Calculations on an O vacancy holding one H (charge 0; as H on metal; the missing O was bonded to 2 In and 2 Zn; nearest metals Zn at 1.7 Å, Zn at 1.7 Å, In at 2.7 Å, Ga at 3.0 Å and In at 3.2 Å) in amorphous phase of InGaZnO4 (270 K/ps quench) with HSE06 on r2SCAN geometries (remark: not checked against measurements; a learned potential made the glass; the structure isn't a minimum in HSE06; it may ionize in a larger cell; this form is never the stable one in HSE06) yield an rms width of the whole ESR spectrum from In, Ga and H hyperfine coupling of 636.9 mT, a residual In, Ga and H hyperfine-induced ESR width without the dominant nucleus (SD of the full spectrum about its centre) of 13.4 mT and an unpaired-spin participation ratio relative to the cell size (about 170 atoms) of 0.028.